Calculated properties

[ωB97M-V//r²SCAN+rVV10 with a CCSD(T) cluster correction] amorphous SiO2 slab with an areal density of 4.1 OH per nm², etch step (*O)3SiF + HF(g) + HF(g) → (*O)2SiF2 + *OH + HF(g) (HF breaking the Si-O back bond, with a second HF as the proton's relay), four-coordinate silicon site, initial bond distances 1.59 Å to fluorine and 1.60, 1.62 and 1.63 Å to oxygen, 1.45 nm² cell (remark: not checked against measurements; one patch of a glass that a learned potential made; one site of one small amorphous model; the reference surface relaxed to a lower form; the surface is metastable, as it has a lower form): co-adsorption energy of both molecules before reaction (negative if bound) = -1.05 eV, ΔE (separated reactants → separated products) = -1.07 eV, reaction energy to the adsorbed products, referenced to the separated reactants, excluding desorption = -1.44 eV
[RPBE//r²SCAN+rVV10] β-Si3N4(10-10) with 4.5 NH2 and 4.5 NH per nm², etch step (*N)2SiF2 + HF(g) + HF(g) → (*N)SiF3 + *NH + HF(g) (HF breaking the Si-N back bond, with a second HF as the proton's relay; once the site has reacted with 1 HF), 1.32 nm² cell (remark: not checked against measurements; a proton is already shared or passed in the adsorbed state): co-adsorption energy of the two reactant molecules (negative if bound) = -1.12 eV